Within rev-vdW-DF2, a sheet of GeSb2Se2Te2 is found to have an electron effective mass of 0.16 m0.
GeScSbS4 (I-4m2, #119) was studied in PBE, where its D_calc equals 3.917 g/cm^3, its mean distance to the closest neighbouring atom equals 2.633 angstrom, its unit cell dimension a equals 5.388 angstrom, its unit-cell parameter c equals 10.73 angstrom and its average Sc-site bond length (6 nearest neighbors) equals 2.647 angstrom.
Ge2HfN4 (R3m, #160) was studied in PBEsol, where its V/N equals 11 A^3/atom.
Within PBEsol, rutile vanadium dioxide (P4_2/mnm, #136) ((110)-plane biaxial strain: -2.4%) is found to have a magnetization M of 0.3 Bohr magnetons per atom.